Within DFT-PBEsol, FeCu3F7 (Cmmm) (remark: doubtful: the cells may be in different spin or electronic states, so their differences needn't come from the stated change) is found to have a magnetic moment per atom of 0.5 μ_B/atom.

Within DFT-r2SCAN, NbTa3C2 (C2/m) is found to have a D_calc of 13.13 g/cm3, an average nearest-neighbor distance ⟨d_NN⟩ of 2.191 Å, a cell parameter a of 9.905 Å, a lattice parameter b of 6.239 Å, a unit cell dimension c of 7.326 Å and a β angle of the conventional unit cell of 132.5 deg.

Hf6WSi (Pm-3) was studied in DFT-r2SCAN, where its calculated E_gap equals 0.0 eV.

La5SbBi4 (I4/m) (uniaxial strain ε = -2% along [001]) was studied in DFT-PBEsol, where its DOS within ~0.2 eV of E_F equals 0.150 states/eV per atom, its energy relative to the unstrained structure equals 6.316 meV/atom and its uniaxial tensile stress (negative in compression) equals -2.999 GPa.